Calculated properties

With r²SCAN, we obtain for a Zn atom (neighbours O at 1.93, 1.95, 2.01 and 2.03 Å; nearest metal Zn at 2.81 Å; 2.49 Å from the defect) at an O vacancy (charge +1; the missing O was bonded to 2 In and 1 Ga; nearest metals In at 1.6 Å, Ga at 1.9 Å, Zn at 2.5 Å, In at 2.8 Å and Ga at 3.0 Å) in amorphous InGaZnO4 of low density (4.75 g/cm³) (remark: a learned potential made the glass; this form is never the stable one in HSE06) a s-projected atomic spin population (PAW sphere) of -0.003 electrons, a p-orbital spin population in the atom's PAW sphere of -0.003 electrons and a net spin of d character in the atom's projector augmented-wave sphere of 0.013 electrons.